First-principles data

We ran ωB97M-V//ωB97X-D3(BJ) on the gas-phase dissociative ionization e⁻ + Si(NsBu2) → Si + NsBu2⁺ (rearranged) + 2 e⁻ (remark: not checked against measurements) and found that its thermochemical threshold energy at 0 K is 8.30 eV.
When the electron-impact fragmentation of SF5Br gas into the cation SF5⁺ and the atomic anion Br⁻ is calculated with ωB97M-V//ωB97X-D3(BJ) (remark: not checked against measurements), the thermochemical threshold energy at 0 K is 8.20 eV.
When the gas-phase reaction VI4 + H2O → VI3(OH) + HI is calculated with transition-state theory on ωB97M-V//PBE0-D3(BJ) (remark: not checked against measurements; the barrier from the reactants' complex may be much higher), the log10 of the rate per molecule in s⁻¹ under 100 Pa of the co-reactant (200 °C) is -1.7, the log10 of the rate per molecule in s⁻¹ under 100 Pa of the co-reactant (300 °C) is -0.8 and the log10 of the rate per molecule in s⁻¹ under 100 Pa of the co-reactant (400 °C) is -0.2.
We ran optB88-vdW//r2SCAN+rVV10 on the reaction butanal → C4H7O* + H* (as an enolate) on amorphous WO3 surface bearing 4.1 OH groups per square nanometer, a model of the native oxide on W metal (1.46 nm² supercell) (remark: r2SCAN+rVV10 missed its lab check on barriers; a lower path may exist; one patch of a glass that a learned potential made) and found that its activation barrier (from the adsorbed state) is 1.35 eV and its transition-state energy (relative to the separated reactants) is 0.18 eV.
We ran DD-PBE0 on HSE06 geometries on interstitial hydrogen next to a silicon-site vacancy in quartz (silica) (P3221, No. 154) (charge +1, spin 1, about C1 symmetry, nucleus: H with 1 O at 0.96 Å, part of the defect, 2.85 Å from the atom with the most spin) and found that its isotropic ¹H hyperfine coupling a is -0.13 MHz, its axial ¹H hyperfine coupling b (A∥ = a + 2b) is 3.85 MHz and its net spin on the atom (in its Voronoi cell) is 0.002 electrons.
When S-doped InAs (F-43m, 6.6×10²⁰ cm⁻³, 3.7% of As sites substituted) (ordered neutral dopants, r2SCAN+rVV10 lattice parameters of the pristine host, spin-orbit coupling neglected) is calculated with r²SCAN (remark: the same calculation in HSE06 missed its lab check), the rise of the absorption edge (undoped host with as many electrons in rigid bands) is 1.449 eV, the optical effective mass (undoped host with as many electrons in rigid bands) is 0.239 m_e and the unscreened plasma energy (undoped host with as many electrons in rigid bands) is 1.95 eV.
When a gallium-site vacancy next to silicon incorporated on the gallium sublattice in zinc-blende gallium arsenide (F-43m, No. 216) (charge -2, atom: As with 3 Ga at 2.42 Å, 2.2 Å from the defect) is calculated with r2SCAN ΔSCF (remark: such values missed their lab check; one k-point can split like atoms by about 0.3 eV), the core-level As 3d binding-energy shift (relative to the perfect crystal) is -1.16 eV, the initial-state part of the As 3d shift (relative to the perfect crystal) is -1.15 eV and the final-state (screening) part of the As 3d shift (relative to the perfect crystal) is -0.01 eV.
We ran RPBE at r2SCAN's lattice on scandium incorporated on the hafnium sublattice next to carbon incorporated on the oxygen sublattice in monoclinic hafnia (P21/c, No. 14) (C1-symmetric defect at the 3-fold O site, q = +3) and found that its mean distance from C to 2 O neighbours (for the defect's C) is 1.347 Å.
We ran r2SCAN+rVV10 on the reaction Ru(cymene)(chd) → C16H21Ru* + H* (by C-H scission; Ru(cymene)(chd) = (1,3-cyclohexadiene)(p-cymene)ruthenium) on bare C54-TiSi2(001) (1.57 nm² cell) (remark: this method missed its lab check on barriers; a higher saddle may lie on the way; the slab has a lower form) and found that its transition-state energy (relative to the separated reactants) is -2.67 eV.
When the aqueous equilibrium [MnO2(OH)2] ⇌ [MnO3(OH)]⁻ + H⁺ is calculated with r2SCAN-D4/SMD//B3LYP-D4 with 12 explicit outer waters (remark: the same calculation in ωB97M-V/SMD missed its lab check; the method's mean absolute error on like measurements is 2.6 log units; a relaxation didn't converge), the pKa at 25 °C is 0.9.
When the gas-phase silylation SiH2Cl2 + Si2H6 → SiH3SiHCl2 + SiH4 is calculated with transition-state theory with Eckart tunneling on PW6B95-D3(BJ)//ωB97X-D3(BJ) (remark: not checked against measurements), the log10 of the rate constant in cm³ molecule⁻¹ s⁻¹ (100 °C, high-pressure limit) is -47.2, the log10 of the rate constant in cm³ molecule⁻¹ s⁻¹ (200 °C, high-pressure limit) is -40.3, the log10 of the rate constant in cm³ molecule⁻¹ s⁻¹ (300 °C, high-pressure limit) is -35.8 and the log10 of the rate constant in cm³ molecule⁻¹ s⁻¹ (400 °C, high-pressure limit) is -32.6.
We ran transition-state theory on optB88-vdW//r2SCAN+rVV10 on the reaction H2 → H* + H* on Mo(110) (clean surface) (cell footprint 1.12 nm², gas pressure set to 10 Pa) (remark: r2SCAN+rVV10 missed its lab check on barriers; assumes that the H is carried off) and found that its log10 of the net rate per site in s⁻¹, ignoring competing reactions (150 °C) is 5.2, its log10 of the net rate per site in s⁻¹, ignoring competing reactions (250 °C) is 5.2, its log10 of the net rate per site in s⁻¹, ignoring competing reactions (350 °C) is 5.1 and its log10 of the net rate per site in s⁻¹, ignoring competing reactions (450 °C) is 5.0.
When gaseous WF4Cl2⁻ (doublet, anion of: dichlorotetrafluorotungsten) is calculated with ωB97X-D3(BJ), the smallest F-W-F angle is 87 degrees and the largest F-W-F angle is 179 degrees.
We ran transition-state theory on r2SCAN+rVV10 on the reaction NH2* + OctPO3H2 → C8H18O3P* + NH3 (OctPO3H2 = octylphosphonic acid) on amorphous Si3N4 with surface densities of 4.3 NH2 and 4.3 NH per nm² (cell footprint 2.33 nm², gas pressure set to 10 Pa) (remark: this method missed its lab check on sticking probabilities; its edge-sharing tetrahedra may be unusually reactive; one patch of a glass that a learned potential made; other bonds change too; the slab has a lower form; with estimated vibrations) and found that its log10 of the reverse rate constant in s⁻¹ (250 °C) is 3.6.
We ran LAK + Boltzmann transport with a constant mean free path on Th3P4-type La3Se4 (DFT-r2SCAN optimised crystal structure) (remark: the same calculation in r2SCAN missed its lab check; without dispersion, so weakly bound layers or chains may lie too far apart) and found that its apparent carrier density from the size of the mean Hall coefficient at 295 K is 0.626 ×10²² cm⁻³ and its Hall mobility at 295 K per nm of mean free path is 3.86 cm²/(V s).
When CoCp2 adsorbed on bare Si0.5Ge0.5(100), with buckled dimers (p(2×2)) (adsorbed as the whole molecule, 0.82 per square nanometre) is calculated with r2SCAN+rVV10 (remark: partly dissociated, with a bond stretched by over 18%; one random arrangement of the alloy), the shortest bond from adsorbate Co to surface Ge is 2.35 Å, the shortest bond from adsorbate C to surface Si is 1.97 Å, the largest change in Co-C bond length on adsorption is 1.432 Å, the largest change in C-C bond length on adsorption is 0.063 Å and the largest change in C-H bond length on adsorption is 0.016 Å.